Computed values

Task: estimate the r2SCAN+D3(BJ) result for Ge3 S1 Se3 Te2 (No. 156) ((0001) biaxial strain, ε = -2.4%).
Answer: volume 23.1 Å³ per atom

Task: estimate the DFT-PBEsol result for F6 Mn1 Pb1 Zn1 (No. 149).
Answer: volume 14.8 Å³ per atom